When CaNpTcO6 (calcium neptunium technetium oxide) (P-31c) is calculated with r2SCAN, the in-plane (ab) electron effective mass is 7.1 m0 and the electron m* (∥ c) is 31 m0.
When BiAuF8 (P21/m) is calculated with r2SCAN+rVV10, the electron m* (∥ b) is 1.1 m0, the electron mass 10° off the c-axis is 3.1 m0 and the electron eff. mass (10° off the (100) normal) is 9.9 m0.
When TlRuH2F8 (C2/m) is calculated with r2SCAN+rVV10, the effective mass of electrons along the crystallographic a axis is 12 m0 and the electron m* (∥ b) is 29 m0.
We ran r2SCAN on Cs2LiGaF6 (P-3m1) and found that its in-plane (ab) electron effective mass is 0.54 m0 and its electron m* (∥ c) is 0.50 m0.
We ran r2SCAN+rVV10 on LiUBr2Cl4 (C2) and found that its electron m* (∥ b) is 32 m0.
When PtCrSbO6 (P42nm) is calculated with r2SCAN+U, the in-plane (ab) electron effective mass is 0.83 m0 and the electron m* (∥ c) is 9.1 m0.
We ran r2SCAN+rVV10 on C5H5ClCuN2O3 (C2/c) and found that its electron m* (∥ b) is 19 m0.
We ran r2SCAN+U on CaMnMo2O8 (calcium manganese molybdenum oxide) (I-4m2) and found that its in-plane (ab) electron effective mass is 1.7 m0 and its electron m* (∥ c) is 1.4 m0.
When Pr4Si3S12 (R3c) is calculated with r2SCAN, the in-plane (ab) electron effective mass is 14 m0 and the electron m* (∥ c) is 0.67 m0.
We ran r2SCAN on CaSn2O2(PO4)2 (Fddd) and found that its electron m* (∥ b) is 0.43 m0, its effective mass of electrons along the crystallographic a axis is 0.45 m0 and its electron m* (∥ c) is 0.49 m0.
When Tl2IF5 (P-1) is calculated with r2SCAN+rVV10, the electron m* at 28° relative to [101] is 0.43 m0, the electron effective mass m* along a direction tilted 3° from the reciprocal axis b* is 1.1 m0 and the electron m* at 8° relative to [10−1] is 1.6 m0.
We ran r2SCAN on Ca3SiP4 (Pnma) and found that its effective mass of electrons along the crystallographic a axis is 0.62 m0, its electron m* (∥ b) is 1.1 m0 and its electron m* (∥ c) is 2.2 m0.
We ran r2SCAN+U+rVV10 on RbMgCrCl6 (rubidium magnesium chromium chloride) (P312) and found that its in-plane (ab) electron effective mass is 14 m0 and its electron m* (∥ c) is 14 m0.
When TlGeVI6 (P312) is calculated with r2SCAN+U+rVV10, the in-plane (ab) electron effective mass is 3.3 m0 and the electron m* (∥ c) is 12 m0.
We ran r2SCAN on chopinite Mg3(PO4)2 (P21/c) and found that its electron m* at 9° relative to [101] is 0.49 m0 and its me* perpendicular to that axis is 0.47 m0.
When CuC5N2H5I (P-1) is calculated with r2SCAN+rVV10, the electron m* at 18° relative to [101] is 1.3 m0, the electron m* at 30° relative to [10−1] is 5.6 m0 and the electron effective mass m* along a direction tilted 6° from the reciprocal axis b* is 22 m0.
We ran r2SCAN+rVV10 on Cs6H5I (C2/m) and found that its electron m* at 8° relative to [10−1] is 1.1 m0, its electron m* at 7° relative to [101] is 1.5 m0 and its electron m* (∥ b) is 1.6 m0.
We ran r2SCAN+U on Na3MgCo2O6 (sodium magnesium cobalt oxide) (C2) and found that its electron m* at 2° relative to [101] is 3.3 m0, its electron m* (∥ b) is 9.7 m0 and its electron m* at 7° relative to [10−1] is 20 m0.
When Cs2ZrIBr5 (I4mm) is calculated with r2SCAN+rVV10, the in-plane (ab) electron effective mass is 2.4 m0 and the electron m* (∥ c) is 1.2 m0.
When MnFeSiO4 (Pnma) is calculated with r2SCAN+U, the electron m* (∥ b) is 1.1 m0, the electron m* (∥ c) is 1.9 m0 and the effective mass of electrons along the crystallographic a axis is 3.7 m0.
When Cs2RbZrOF5 (I4mm) is calculated with r2SCAN, the in-plane (ab) electron effective mass is 0.54 m0 and the electron m* (∥ c) is 0.45 m0.
When LiPr(SO4)2 (P21/c) is calculated with r2SCAN, the electron m* (∥ b) is 0.99 m0, the electron m* (∥ c) is 6.1 m0 and the electron effective mass m* parallel to the reciprocal axis a* is 38 m0.
When RbV2SbO8 (Pnma) is calculated with r2SCAN, the electron m* (∥ b) is 1.3 m0 and the effective mass of electrons along the crystallographic a axis is 11 m0.
We ran r2SCAN+rVV10 on IrH2Br6 (C2/c) and found that its electron eff. mass (9° off the (100) normal) is 11 m0, its electron m* (∥ b) is 11 m0 and its electron mass 9° off the c-axis is 24 m0.
We ran r2SCAN+rVV10 on NaB(OH)4 (P21/c) and found that its electron m* at 5° relative to [101] is 0.54 m0, its electron m* (∥ b) is 0.55 m0 and its electron m* at 8° relative to [10−1] is 0.58 m0.
When SrNpTiO6 (strontium neptunium titanium oxide) (P-31c) is calculated with r2SCAN, the in-plane (ab) electron effective mass is 10 m0.
We ran r2SCAN+U+rVV10 on MnPuCl5 (manganese plutonium chloride) (C2/c) and found that its [101]-direction electron mass is 5.9 m0 and its electron m* (∥ b) is 48 m0.
We ran r2SCAN on BaZn(CO3)2 (R-3) and found that its in-plane (ab) electron effective mass is 0.63 m0 and its electron m* (∥ c) is 1.6 m0.
When KTl2UBr8 (potassium thallium uranium bromide) (P2/m) is calculated with r2SCAN+rVV10, the electron m* (∥ c) is 23 m0.
We ran r2SCAN+U on CrVO3 (chromium vanadium oxide) (C2) and found that its electron m* (∥ b) is 15 m0, its electron m* at 7° relative to [10−1] is 17 m0 and its [101]-direction electron mass is 24 m0.
We ran r2SCAN+rVV10 on SbOBr (C2/m) and found that its electron effective mass me* at 13° from a is 0.19 m0, its electron m* (∥ b) is 1.4 m0 and its electron effective mass at 13° from the normal to the ab plane is 1.6 m0.
When Cs3OAt (P63/mmc) is calculated with r2SCAN+rVV10, the in-plane (ab) electron effective mass is 0.31 m0 and the electron m* (∥ c) is 0.34 m0.